DFT results

## ThTe2I2, freestanding sheet
BLYP results
conduction band minimum below the vacuum level: 3.74 eV

## Zn3Rh3Hf2 [P4mm, No. 99]
PBE results
atomic volume: 16.0 Å³/atom

## cubic TaKO3, under uniaxial strain of -4.5% in the [111] direction, other dimensions fixed
PBE results
remark: doubtful
static dielectric constant: 131.9
experiment: unstrained TaKO3 (cubic perovskite, Pm-3m): static permittivity = 242 (298 K)

## TaNbRu5Pt [Pmm2], -3% biaxial strain in the (001) plane
PBE results
electronic density of states near the Fermi level (within about 0.2 eV): 0.994 states/eV per atom
energy relative to the unstrained structure: 36.37 meV/atom
mean in-plane stress (negative in compression): -12.45 GPa

## 1T-HfS2 [P-3m1, No. 164]
GW (G0W0 from LDA) results
calculated lowest direct bandgap: 2.812 eV

## CsRbTeI6 [F-43m], +3% uniaxial strain along [001]
SCAN results
electron effective mass m*: 0.25 mₑ

## HfCa3CAs2 [P-6m2, No. 187]
LDA results
remark: doubtful
electronic density of states near the Fermi level (within about 0.2 eV): 0.366 states/eV per atom

## PbSi3C2Ge2 [P3m1]
PBEsol results
density ρ: 5.487 g cm⁻³
average distance from each atom to its closest neighbor: 2.080 Å
unit-cell edge length a: 3.637 Å
lattice constant c: 12.17 Å
average distance from the Pb site to its 3 nearest neighbors: 2.269 Å

## ordered Mo0.5W0.5Te2, freestanding sheet, +1.5% in-plane biaxial strain
Stillinger-Weber (force field) results
min. optical phonon freq. at Γ (imag. as negative): 87.44 cm^-1

## CuAl [Pm-3m, No. 221], under 8 GPa
optB86b-vdW results
calculated band-gap energy: 0.00 eV
experiment: CuAl (C2/m) at ambient pressure: band gap = 0 eV (metallic, no gap)

## Bi2Te3 [R-3m], +2% biaxial strain in the (0001) plane
HSE06@PBE results
calculated lowest direct bandgap: 0.421 eV
experiment: unstrained Bi2Te3 (R-3m): smallest direct gap = 0.18 eV

## ordered Ga0.75Al0.25P0.5Sb0.5 [Amm2, No. 38]
revPBE results
formation energy from the elements: -0.26 eV per atom